First-principles data

compound & space group & theory & formation energy [eV atom⁻¹] \\
\hline
Sr4SiIBr3 & C2/m & r2SCAN & -1.7 \\
TcBi2O5 & C2/c & HSE06 & -1.3 \\
ReRbBr5 & C2/m & r2SCAN+rVV10 & -0.8 \\
SnPdMgLi & F-43m & PBE & -0.6 \\
MoVFeO7 & R-3 & r2SCAN+U & -2.0 \\
BeK4P2 & C2/m & r2SCAN+rVV10 & -0.5 \\
Ga2Nb3 & P4/mbm & PBE & -0.4 \\
V3MgO4 & I4/mmm & r2SCAN+U & -2.3 \\
LiYbO2 (lithium ytterbium oxide) & I41/amd & r2SCAN & -2.9 \\
Li5Si & P6/mmm & HSE06 & -0.2 \\
Nb2As & P63/mmc & PBE & -0.2 \\
ZnGd2S4 & Fd-3m & PBE & -1.7 \\
Bi2Ba2O2Se3 & C2/m & r2SCAN+rVV10 & -1.7 \\
TlBiSe2 & R3m & r2SCAN & -0.5 \\
Mg2SeBr2 & R-3m & HSE06+D3 & -1.6 \\
Os3K2O8 & C2/m & r2SCAN & -1.3 \\